First-principles data

[r2SCAN] AlGaIr2Ni2Ti2 [P-4m2, tetragonal], 193Ir Mössbauer spectroscopy: isomer shift at Ir nuclei with respect to a metallic Ir absorber = 0.85 mm/s
[r2SCAN] MgIrP [Pnma], 193Ir Mössbauer spectrum: isomer shift at Ir nuclei with respect to a metallic Ir absorber = -0.26 mm/s
[r2SCAN] Fe5IrAl6 [Cmmm], 193Ir Mössbauer spectrum: isomer shift at Ir nuclei with respect to a metallic Ir absorber = 0.30 mm/s
[r2SCAN] IrZnZr4 [I422, tetragonal], 193Ir Mössbauer spectroscopy: isomer shift at Ir nuclei with respect to a metallic Ir absorber = 2.24 mm/s
[r2SCAN] Sc2IrPt3Si4 [P-4m2], 193Ir Mössbauer spectrum: isomer shift at Ir nuclei with respect to a metallic Ir absorber = -0.18 mm/s
[r2SCAN] CrIrRh2 [P4/mmm, tetragonal], 193Ir Mössbauer spectroscopy: isomer shift at Ir nuclei with respect to a metallic Ir absorber = 0.98 mm/s
[r2SCAN] Co2Ir2TaTiZn2 [P-4m2, tetragonal], 193Ir Mössbauer spectroscopy: isomer shift at Ir nuclei with respect to a metallic Ir absorber = 1.08 mm/s
[r2SCAN] BHf2Ir4Ni2 [I4/mmm, tetragonal], 193Ir Mössbauer spectroscopy: isomer shift at Ir nuclei with respect to a metallic Ir absorber = 0.45 mm/s
[r2SCAN] AlIrO6Tl [P-31c, trigonal], 193Ir Mössbauer spectroscopy: isomer shift at Ir nuclei with respect to a metallic Ir absorber = 0.85 mm/s
[r2SCAN] IrScSn [P6_3/mmc, hexagonal], 193Ir Mössbauer spectroscopy: isomer shift at Ir nuclei with respect to a metallic Ir absorber = 0.27 mm/s
[r2SCAN] Al5CuIrLa [Imm2, orthorhombic], 193Ir Mössbauer spectroscopy: isomer shift at Ir nuclei with respect to a metallic Ir absorber = 1.02 mm/s
[r2SCAN] GaIr2Sc4Zn [R-3m, rhombohedral], 193Ir Mössbauer spectroscopy: isomer shift at Ir nuclei with respect to a metallic Ir absorber = 1.72 mm/s
[r2SCAN] IrMg2O8Rh [Cmmm, orthorhombic], 193Ir Mössbauer spectroscopy: isomer shift at Ir nuclei with respect to a metallic Ir absorber = 1.52 mm/s
[r2SCAN] IrMg3Sr [Pm-3m, cubic], 193Ir Mössbauer spectroscopy: isomer shift at Ir nuclei with respect to a metallic Ir absorber = 0.94 mm/s, quadrupole splitting (QS) at the Ir site = 0.00 mm/s
[r2SCAN] ScMgIr4 [F-43m], 193Ir Mössbauer spectrum: isomer shift at Ir nuclei with respect to a metallic Ir absorber = 1.06 mm/s
[r2SCAN] IrRuSi2Sr2 [P-4m2, tetragonal], 193Ir Mössbauer spectroscopy: isomer shift at Ir nuclei with respect to a metallic Ir absorber = 0.13 mm/s
[r2SCAN] Ag3IrMg4 [P4/mmm, tetragonal], 193Ir Mössbauer spectroscopy: isomer shift at Ir nuclei with respect to a metallic Ir absorber = -0.34 mm/s
[r2SCAN] Ir2PdZr [P4/mmm, tetragonal], 193Ir Mössbauer spectroscopy: isomer shift at Ir nuclei with respect to a metallic Ir absorber = 0.57 mm/s
[r2SCAN] Fe3IrZr2 [R-3m, rhombohedral], 193Ir Mössbauer spectroscopy: isomer shift at Ir nuclei with respect to a metallic Ir absorber = 1.68 mm/s
[r2SCAN] Fe5IrPt4 [Pmmm, orthorhombic], 193Ir Mössbauer spectroscopy: isomer shift at Ir nuclei with respect to a metallic Ir absorber = 0.43 mm/s
[r2SCAN] Ir2PdZn8 [Cmmm, orthorhombic], 193Ir Mössbauer spectroscopy: isomer shift at Ir nuclei with respect to a metallic Ir absorber = 0.22 mm/s
[r²SCAN+rVV10] IrLa3Sb [Pnma, orthorhombic], 193Ir Mössbauer spectroscopy: isomer shift at Ir nuclei with respect to a metallic Ir absorber = 3.41 mm/s
[r2SCAN] CeIrSi2Tc [I-4m2, tetragonal], 193Ir Mössbauer spectroscopy: isomer shift at Ir nuclei with respect to a metallic Ir absorber = 0.19 mm/s
[r2SCAN] Hf3IrCu2Al3 [P-62m], 193Ir Mössbauer spectrum: isomer shift at Ir nuclei with respect to a metallic Ir absorber = 1.38 mm/s
[r2SCAN] Hf4Rh5Ir [C2/m], 193Ir Mössbauer spectrum: isomer shift at Ir nuclei with respect to a metallic Ir absorber = 1.12 mm/s
[r2SCAN] Co2IrNb [Cmcm, orthorhombic], 193Ir Mössbauer spectroscopy: isomer shift at Ir nuclei with respect to a metallic Ir absorber = 1.47 mm/s
[r2SCAN] Hf3Ir2Au3 [P-62m], 193Ir Mössbauer spectrum: isomer shift at Ir nuclei with respect to a metallic Ir absorber = 1.58 mm/s
[r2SCAN] IrMgO6Y2 [R3, rhombohedral], 193Ir Mössbauer spectroscopy: isomer shift at Ir nuclei with respect to a metallic Ir absorber = -1.07 mm/s
[r2SCAN] FeIr2Ni5 [Pbam, orthorhombic], 193Ir Mössbauer spectroscopy: isomer shift at Ir nuclei with respect to a metallic Ir absorber = 0.68 mm/s
[r2SCAN] LaIr2Ge2 [I4/mmm], 193Ir Mössbauer spectrum: isomer shift at Ir nuclei with respect to a metallic Ir absorber = -0.66 mm/s
[r2SCAN] Ir6O19Sr4 [I23, cubic], 193Ir Mössbauer spectroscopy: isomer shift at Ir nuclei with respect to a metallic Ir absorber = 0.03 mm/s
[r2SCAN] CuIrS4 [P2_1/c, monoclinic], 193Ir Mössbauer spectroscopy: isomer shift at Ir nuclei with respect to a metallic Ir absorber = -0.87 mm/s